Simulation summary

We ran HSE06 on BaSr$_4$Ca (Amm2, #38) and found that its density of states within about 0.4 eV of the Fermi level is 1.258 states/eV per atom, its shear modulus (Hill average) is 6.69 GPa, its Young's modulus (Hill average) is 16.77 GPa, its highest zone-centre vibration of the computed cell is 101.1 cm⁻¹, its energy of mixing from Ba5Ca and Sr5Ca in the P-62m structure is 3.320 meV/atom and its Poisson's ratio (Hill average) is 0.253.
When Sr$_2$N$_2$I (C2/c, #15) is calculated with HSE06, the density of states within about 0.4 eV of the Fermi level is 0.172 states/eV per atom.
When NbTa$_4$Mo$_4$ (Imm2, #44) is calculated with PBEsol, the density of states within about 0.4 eV of the Fermi level is 0.759 states/eV per atom, the shear modulus (Hill average) is 88.11 GPa, the Young's modulus (Hill average) is 235.0 GPa, the highest zone-centre vibration of the computed cell is 239.4 cm⁻¹, the energy of mixing from NbMo8 and NbTa8 in the I4/mmm structure is -130.2 meV/atom and the Poisson's ratio (Hill average) is 0.334.
When Zr6RuIn2 (P-62m) is calculated with WC, the density of states within about 0.4 eV of the Fermi level is 1.141 states/eV per atom.
When a 2D sheet of TaSnPtS$_6$ is calculated with TM, the density of states within about 0.4 eV of the Fermi level is 0.317 states/eV per atom.
We ran LDA on the point defect Cd$_{\mathrm{Mg}}$ in MgCu4Sn-type MgLaNi$_4$ (1 of 4 replaced) and found that its density of states within about 0.4 eV of the Fermi level is 0.840 states/eV per atom.
When Na$_3$AuIn$_2$ (Fd$\bar{3}$m, #227) is calculated with HSE06, the density of states within about 0.4 eV of the Fermi level is 0.289 states/eV per atom.
We ran PBEsol on a neutral Ir-on-Ga antisite in Sr2Ir2GaSi (P4mm) (24-atom cell) and found that its density of states within about 0.4 eV of the Fermi level is 0.470 states/eV per atom.
We ran LDA on the point defect Cu$_{\mathrm{Ni}}$ in Mo$_4$Ni$_3$ (P6/mmm, #191) (Cu doping level: 8.33%) and found that its density of states within about 0.4 eV of the Fermi level is 1.074 states/eV per atom.
When the point defect In$_{\mathrm{Pb}}$ (site 1 of 2) in NaIrPb$_2$O$_6$ (R3, #146) (1 of 6 replaced) is calculated with r2SCAN+SOC, the density of states within about 0.4 eV of the Fermi level is 0.368 states/eV per atom.
When the neutral point defect Hf$_{\mathrm{Mn}}$ in Hf$_4$Mn (I4/m, #87) (calculated in a cell of 25 atoms) is calculated with r2SCAN, the density of states within about 0.4 eV of the Fermi level is 0.926 states/eV per atom.
We ran r2SCAN on Fe$_2$Mo (P6$_3$/mmc, #194) and found that its density of states within about 0.4 eV of the Fermi level is 0.800 states/eV per atom, its spin polarisation near the Fermi level is -5.97 % and its largest spin moment on one atom is 2.730 μB.
We ran HSE06 on AgSbH$_5$F (I4mm, #107) and found that its density of states within about 0.4 eV of the Fermi level is 0.053 states/eV per atom.
We ran HISS on ScGaAl (P$\bar{6}$m2, #187) and found that its density of states within about 0.4 eV of the Fermi level is 0.279 states/eV per atom.
When a neutral As vacancy (site 2 of 3) in Ca2Pd3AuAs4 (P-4m2) (40-atom cell) is calculated with HSE06, the density of states within about 0.4 eV of the Fermi level is 0.345 states/eV per atom.
We ran BEEF-vdW on Sn substituting for Nb in CrNbCN (R3m) (1 in 7) and found that its density of states within about 0.4 eV of the Fermi level is 0.365 states/eV per atom, its spin polarisation near the Fermi level is 10.68 %, its net spin moment of the cell is 14.78 μB and its largest spin moment on one atom is 2.404 μB.
We ran HSE06 on a neutral Sc vacancy (4-fold site) in Sc4S3 (Cmmm) (28-atom cell) and found that its density of states within about 0.4 eV of the Fermi level is 0.412 states/eV per atom.
When the point defect Mn$_{\mathrm{Pt}}$ in PtAuCuIn (I$\bar{4}$m2, #119) (1 of 8 replaced) is calculated with HSE06, the density of states within about 0.4 eV of the Fermi level is 0.268 states/eV per atom, the spin polarisation near the Fermi level is -5.14 %, the net spin moment of the cell is 4.104 μB and the largest spin moment on one atom is 4.401 μB.
When ZrV$_3$Co$_2$ (Fmm2, #42) is calculated with r2SCAN, the density of states within about 0.4 eV of the Fermi level is 1.084 states/eV per atom.
We ran HISS on a neutral Ag vacancy (next to 6 Ag and 6 Pd) in Pd2Ag5 (P-1) (28-atom cell) and found that its density of states within about 0.4 eV of the Fermi level is 0.200 states/eV per atom.
When Sn$_4$S$_3$Se$_2$Te$_3$ (P3m1, #156) is calculated with vdW-DF, the density of states within about 0.4 eV of the Fermi level is 0.267 states/eV per atom.
When In$_4$N$_3$As (Cm, #8) is calculated with rev-vdW-DF2, the density of states within about 0.4 eV of the Fermi level is 0.094 states/eV per atom.
When the point defect Pb$_{\mathrm{Nb}}$ in Mg$_4$ZrNb$_3$N$_8$ (R$\bar{3}$m, #166) (1 of 6 replaced) is calculated with SG4, the density of states within about 0.4 eV of the Fermi level is 0.280 states/eV per atom.
When MgLaRu$_2$Ge$_2$ (P4mm, #99) is calculated with r2SCAN, the density of states within about 0.4 eV of the Fermi level is 0.388 states/eV per atom.
We ran HISS on the point defect Cu_Sn⁰ in Ag2CuSnSe4 (I-4) (32-site supercell) and found that its density of states within about 0.4 eV of the Fermi level is 0.492 states/eV per atom.
We ran HSE06 on the point defect Al$_{\mathrm{Pt}}$ (site 2 of 4) in Pt$_9$Zn$_2$Sn (P4/mmm, #123) (1 of 18 replaced) and found that its density of states within about 0.4 eV of the Fermi level is 0.421 states/eV per atom.
When the neutral point defect Te$_{\mathrm{Sn}}$ in HfSnSe$_2$Te$_2$ (P$\bar{3}$m1, #164) (calculated in a cell of 24 atoms) is calculated with rVV10, the density of states within about 0.4 eV of the Fermi level is 0.230 states/eV per atom.
When Sn4Sb3Te (Cmmm) is calculated with HSE06, the density of states within about 0.4 eV of the Fermi level is 0.411 states/eV per atom.
When RuRh$_2$CoAl$_4$ (C2/m, #12) is calculated with LDA, the density of states within about 0.4 eV of the Fermi level is 0.226 states/eV per atom.
We ran HSE06 on the point defect Ge$_{\mathrm{Si}}$ in LaRu$_2$Si$_2$N (I4/mmm, #139) (Ge doping level: 10%) and found that its density of states within about 0.4 eV of the Fermi level is 0.180 states/eV per atom.
We ran PBEsol on Ta$_3$Nb$_3$S$_8$ (Pm, #6) and found that its density of states within about 0.4 eV of the Fermi level is 0.385 states/eV per atom and its energy of mixing from Nb3S4 and Ta3S4 in the P63/m structure is -4.304 meV/atom.
When a neutral Y-on-Ag antisite in CaY2Ag6 (P6/mmm) (27-atom cell) is calculated with PBEsol, the density of states within about 0.4 eV of the Fermi level is 0.638 states/eV per atom.